{"formula": "4H-SiC", "case": "Si-site Mn, on the 2a site with 4 C neighbours at a mean 1.88 Å", "xc": "DFT (r2SCAN)", "Bader charge of the Mn atom (defect charge +1) [e]": 1.30, "Bader charge of the Mn atom (defect charge 0) [e]": 1.29, "Bader charge of the Mn atom (defect charge -1) [e]": 1.25, "Bader charge of the Mn atom (defect charge -2) [e]": 1.16}